Calculations on Sc2Mn3Ni in C2/m with DFT (r2SCAN) yield a Sc 3d partial density of states at the Fermi level per eV per Sc atom of 0.87, a Mn 3d partial density of states at the Fermi level per eV per Mn atom of 0.70 and a Ni 3d partial density of states at the Fermi level per eV per Ni atom of 0.32.